Calculated properties

* K2PaNpS4 (P2/m): r²SCAN+rVV10 net magnetic moment μ 0.00 μB/atom
* Y4Pt (I-42d): r2SCAN net magnetic moment μ 0.25 μB/atom
* EuRuRhGe2 (I-4m2): r2SCAN net magnetic moment μ 1.37 μB/atom
* Ba3AmTa2O9 (P-3m1): r2SCAN net magnetic moment μ 0.47 μB/atom
* ScNi4Au (F-43m): r2SCAN net magnetic moment μ 0.20 μB/atom
* Ra2MnCl6 (P2_1/c): r²SCAN+U+rVV10 net magnetic moment μ 0.00 μB/atom
* Nb5Mn4Fe (P4/mmm): r2SCAN net magnetic moment μ 0.10 μB/atom
* CrPd14Bi (P4/mmm): r2SCAN net magnetic moment μ 0.18 μB/atom
* CsRbPuO3 (C2/c): r2SCAN net magnetic moment μ 0.67 μB/atom
* SrFe(PO4)2 (P-1): r²SCAN+U net magnetic moment μ 0.00 μB/atom
* Rh2NiGa (Fm-3m): r2SCAN net magnetic moment μ 0.52 μB/atom
* Cs2MnAlS4 (Fddd): r²SCAN+rVV10 net magnetic moment μ 0.00 μB/atom